Calculated properties

compound & space group & case & functional & remark & result \\
\hline
brownmillerite Sr₂In₂O₅(010) & - & - & DFT (r2SCAN) & - & ionization potential 5.7 eV \\
orthorhombic As₂O₅ & - & - & hybrid DFT (HSE06) & - & theoretical least direct gap 3.94 eV \\
half-Heusler TaRhSn & - & - & DFT (r2SCAN) & - & density 11.47 g/cm³; energy above competing phases -109 meV/atom; cohesive energy 6.03 eV/atom \\
Cd3MnTe4 & I-42m & (102) surface & DFT (r2SCAN) & - & ionization potential 5.5 eV \\
Cu2ZnSiSeS3 & Pc & - & DFT (r2SCAN) & - & net moment 0.0 μB per atom \\
RbIO₂F₂ & No. 29 & - & the Bethe-Salpeter equation for an X-ray absorption spectrum (on r²SCAN's bands) & at one of F's 2 sites & cross-section at the first peak of the F K edge by the Bethe-Salpeter equation 1.82 Mb \\
LuMnSi(001) & No. 62 & - & DFT (r2SCAN) & - & work function 3.1 eV \\
Ba8CuIn2 & C2/m & - & r²SCAN+rVV10 & - & energy of formation -0.2 eV per atom \\
Zr₃ON & No. 148 & - & DFT (r2SCAN) & - & volume 14 Å³ per atom \\
ZnGaAlO₄ & No. 74 & - & DFT (r2SCAN) & - & bulk modulus 204 GPa \\
In₃VO₆ & No. 148 & - & DFT (r2SCAN) & - & density 6.59 g/cm³; energy above competing phases 38 meV/atom; cohesive energy 4.90 eV/atom \\
TmNi₆Ge₆ & No. 71 & - & r²SCAN, from the optical spectrum & - & plasma energy of the free electrons 3.35 eV \\